{"compound": "TiVGe", "space_group": "P-62m", "method": "SevenNet-0 (machine-learned potential)", "Debye temperature from elastic wave velocities [K]": 344.8}
{"compound": "LaAlOTe2", "space_group": "Pca2_1", "method": "MACE-MPA-0 (machine-learned potential)", "Debye temperature from elastic wave velocities [K]": 203.0}
{"compound": "BeZnS2", "space_group": "P-4m2", "method": "DFT-PBEsol", "Debye temperature from elastic wave velocities [K]": 476.5}
{"compound": "ordered Sn0.375Ge0.375Si0.25", "space_group": "Pmm2", "method": "PET-OMat-S (machine-learned potential)", "Debye temperature from elastic wave velocities [K]": 279.3}
{"compound": "Sr3Lu2O5Te", "space_group": "P4/mmm", "method": "DFT-PBEsol", "Debye temperature from elastic wave velocities [K]": 291.1}
{"compound": "Na4Au2PAs", "space_group": "Amm2", "method": "DFT-PBEsol", "Debye temperature from elastic wave velocities [K]": 205.6}
{"compound": "Ga5BP6", "space_group": "Pmm2", "method": "PET-OMAD-S+D3(BJ) (machine-learned potential)", "Debye temperature from elastic wave velocities [K]": 444.5}
{"compound": "Ag2B2Te3Se", "space_group": "C2", "method": "PET-OMat-S (machine-learned potential)", "Debye temperature from elastic wave velocities [K]": 225.5}
{"compound": "YIrH6", "space_group": "R-3m", "method": "DFT-HSE06", "Debye temperature from elastic wave velocities [K]": 427.8}
{"compound": "BaPdSn2", "space_group": "R-3m", "method": "DFT-PBEsol", "Debye temperature from elastic wave velocities [K]": 213.3}
{"compound": "BiGaSeO6", "space_group": "P312", "method": "DFT-PBEsol", "Debye temperature from elastic wave velocities [K]": 453.2}
{"compound": "NaYIn2Cl6", "space_group": "R3", "method": "DFT-PBEsol", "Debye temperature from elastic wave velocities [K]": 146.7}